Calculated properties

Calculations on a surface O atom (bonded to 3 Hf, and to O of the adsorbate; 1.3 Å below the adsorbate-free surface's top heavy atom) beside adsorbed atomic O on hydroxylated monoclinic HfO2(-111), with 2.3 terminal OH and 2.3 bridging OH per nm² (coverage 0.76 per nm²) with r²SCAN ΔSCF on r²SCAN+rVV10 geometries (remark: its lab check passed, but had no case like this) yield an initial-state part of the O 1s shift (relative to the substrate's own line) of 2.03 eV. With r²SCAN ΔSCF, we obtain for the O_i defect in bixbyite In2O3 (space group #206) (charge +2, atom: O with 2 O at 1.44 to 1.46 Å and 1 In at 2.40 Å, part of the defect) (remark: such values missed their lab check) an initial-state part of the O 1s shift (relative to the perfect crystal) of 5.57 eV. Calculations on an O atom (in C2H6AlO3; bonded to 2 O) of the adsorbed product of the step O-AlMe2* + O3 → O-AlMe(CH2-OOOH)* (earlier: AlMe3 monomer binds at O-H and loses Me as CH4) on α-cristobalite SiO2(101) with 4.9 single silanols per nm² (coverage 0.61 per nm²) with r²SCAN ΔSCF on r²SCAN+rVV10 geometries (remark: its lab check passed, but had no case like this; the product may have lower forms) yield an initial-state part of the O 1s shift (relative to the substrate's own line) of 2.68 eV. With r²SCAN ΔSCF on r²SCAN+rVV10 geometries, we obtain for an O atom (in C5HF6O2; bonded to C, and to Al of the surface; one of 2 alike) of reacted hexafluoroacetylacetone (enol) (split into C5HF6O2 (on Al) and H (on O)) on bare, unpassivated (0001) surface of the α polymorph of Al2O3 (adsorption density 0.73 nm⁻²) (remark: not checked against measurements; other products may be lower) an initial-state part of the O 1s shift (relative to O bonded to C in gaseous Hhfac) of 0.45 eV. Calculations on an O atom (bonded to 2 Si at 1.61 to 1.63 Å with an angle of 166°; 1.6 Å from the defect's centre; 0.4 Å into the amorphous SiO2 from the interface) at a Si dangling bond (backed by two Si and one O) (charge 0; spin moment 1 μB; 0.8 Å into the Si from the interface) in a stack of SiO2/Si(001) stack compressed biaxially by 1.5% with PBEsol ΔSCF on HSE06 geometries (remark: atoms' shifts narrowly missed their lab check; one small model of the interface) yield an initial-state part of the O 1s shift (relative to the same atom without the defect) of 0.22 eV and a final-state (screening) part of the O 1s shift (relative to the same atom without the defect) of -0.22 eV. With r²SCAN ΔSCF on r²SCAN+rVV10 geometries, we obtain for a surface O atom (bonded to Ga, and to Mo of the adsorbate; 0.3 Å above the adsorbate-free surface's top heavy atom) beside reacted MoO2Cl2 (split into ClMoO2 (on Ga and O) and Cl (on Zn)) on bare a-InGaZnO4 (adsorption density 0.86 nm⁻²) (remark: its lab check passed, but had no case like this; one small patch, and a learned potential made the glass; other products may be lower) an initial-state part of the O 1s shift (relative to the substrate's own line) of 1.88 eV. With r²SCAN ΔSCF on r²SCAN+rVV10 geometries, we obtain for an O atom (in COS; bonded to C) of reacted COS (inserted into a surface Si-Si bond) on Si(100)-(2×1):H with H–Si–Si–H dimers (adsorption density 0.85 nm⁻²) (remark: not checked against measurements; other products may be lower) an initial-state part of the O 1s shift (relative to O bonded to C in gaseous COS) of -1.89 eV.